Al2 Cu1 Ni1 Pt1 (P3m1), neutral aluminum vacancy (next to 3 Al, 3 Cu, 2 Ni and 3 Pt), supercell size: 30 atoms, reference: pure elements by PBEsol -> defect formation energy 3.11 eV
orthorhombic platinum silicide(100) surface, thickness t = 11.3 Å by RPBE (remark: doubtful: it includes the strain energy of another functional's geometry) -> surface energy σ 1.37 J m⁻²
zinc-blende aluminum phosphide(110) surface (F-43m), thickness t = 17.4 Å by PBEsol -> mean nearest-neighbor separation 2.351 angstrom, z_max − z_min of the slab's atomic positions 15.84 angstrom, closest atom–atom distance 2.320 angstrom
Pt1 Zr1, film with its surfaces parallel to the (001) planes, thickness ~8 Å, Si replacing the outermost Pt atoms by LDA -> theoretical E_gap 0.00 eV
N5 Sc4 Y1 (R-3m), neutral scandium vacancy (site 2 of 2), supercell size: 30 atoms, reference: pure elements by PET-OMat-S (machine-learned potential) -> defect formation energy 9.12 eV
TiO2, (001) film, about 9 Å thick by PBE -> VBM depth below vacuum 6.61 eV
Sn2GePb (P3m1) by r²SCAN -> cell volume per atom 33.6 Å3/atom
BaSnO2 (P21/c) by SevenNet-l3i5+D3(BJ) (machine-learned potential) -> enthalpy of formation -2.09 eV/atom
VSn2S6 (C2/m) by PBE+D3(BJ) -> unit-cell parameter a 12.79 angstrom, lattice parameter b 3.531 angstrom, c lattice constant 8.349 angstrom, theoretical density 4.323 g cm⁻³, mean nearest-neighbor separation 2.467 angstrom, angle β between the conventional lattice vectors a and c 101.7 degrees
C1 Ge2 Si2 Sn1 (P3m1), tin-site gallium (4-fold site), doped with 25% gallium by WC (remark: doubtful) -> net magnetic moment of the simulation cell (spin only) 0.070 μ_B, maximum spin magnetic moment on a single atom 0.047 μ_B
In2 S1 Se1, nanosheet by LDA (remark: doubtful) -> conduction band minimum below the vacuum level 4.65 eV
wurtzite AlN (P63mc), (10-10) surface, 8.1 Å film by PBEsol -> surface energy σ 2.31 J m⁻²
rock-salt TaC (Fm-3m), (110) surface, 7.9 Å film by PBEsol (remark: doubtful: it includes the strain energy of another functional's geometry) -> surface energy σ 3.64 J m⁻²; vs lab value: TaC (phase not stated): mean surface energy = 1.29 J/m² (1373 K)
C1 Hf1 N2 Ti2 (P3m1), nitrogen-site phosphorus (next to 3 Hf and 3 Ti), doped with 25% phosphorus by r²SCAN -> DOS near E_F (about ±0.4 eV) 0.312 states/eV per atom
Hf1 N2 Zr1(110) surface (P4/mmm), thickness t = 6.8 Å by LDA (remark: doubtful: it includes the strain energy of another functional's geometry) -> surface energy σ 1.98 J m⁻²
Ba2SrTi3O9 (Amm2) by PBEsol -> enthalpy of formation -3.24 eV/atom
Ca1 Cd1 Cl4 (C2/m) by PBEsol+D3(BJ) -> theoretical minimum vertical band gap 3.665 eV
Cd1 Mg3 O4 (P-43m) by PBE+D3(BJ) -> static dielectric constant 6.7
Cd2 Hg1 S1 Te2(010) surface (Imm2), thickness t = 4.5 Å by SCAN -> theoretical minimum vertical band gap 1.590 eV
Nb2CAs MAX phase (P63/mmc), neutral As interstitial, 32-atom cell, from the pure elements by vdW-DF-cx (remark: doubtful: it includes the strain energy of another functional's geometry) -> defect formation energy 6.30 eV
tantalum pentoxide(010) surface (Cmmm), thickness t = 19.5 Å by LAK -> VBM depth below vacuum 5.89 eV
S1 Se1 Ti1 (P-3m1), nanosheet, 2 layers thick by PBE+D3(BJ) -> VBM depth below vacuum 6.15 eV
LaBiAl2O6 (R3) by PBE+D3 (remark: doubtful: it includes the strain energy of another functional's geometry) -> enthalpy of formation -2.67 eV/atom
Si2CGe (Pmn21) by PBE (remark: doubtful: it includes the strain energy of another functional's geometry) -> enthalpy of formation 0.19 eV/atom
S4 Ta1 W1 (P-6m2), sulfur-site chlorine (next to 3 Ta), doped with 6.25% chlorine by vdW-DF-C09 -> DOS near E_F (about ±0.4 eV) 0.248 states/eV per atom
monoclinic zinc tungstate, neutral antisite tungsten on the zinc sublattice, 24-atom simulation cell by PBE -> average outward displacement of the defect's nearest neighbors -0.084 angstrom, largest host-atom relaxation distance 0.103 angstrom
TaMoS4 (C2/m), sheet, 2 layers by LDA -> DOS near E_F (about ±0.2 eV) 0.453 states/eV per atom
Co6 Ge6 Ti1 (P6/mmm) by PBE -> cell volume per atom 13.0 Å3/atom
B2 N1 P1(11-20) surface (R3m), thickness t = 7.2 Å by PBEsol -> conduction band minimum below the vacuum level 4.94 eV
Nb2 S4 Se1 Te3 W2, nanosheet by PBEsol (remark: doubtful) -> DOS near E_F (about ±0.4 eV) 0.533 states/eV per atom
Sb2S3 (Pnma), sheet, 2 layers by LDA -> cleaving energy 0.45 J m⁻²
C3 Ta2 V1(001) surface (Immm), thickness t = 4.7 Å by PBE -> surface energy σ 3.56 J m⁻²